Simulation summary

| compound | space group | system | method | energy relative to the C2/m order with 67% unlike pairs [meV/atom] |
|---|---|---|---|---|
| Na2AgAl3O6 | C2/m | C2/m order with 56% unlike pairs | MACE-MPA-0 (machine-learned potential) | -5.140 |